DFT results

Crystal, Symmetry, Theory, γ_surf [J m-2]
KInTe2 (100), I4/mcm, r²SCAN, 0.19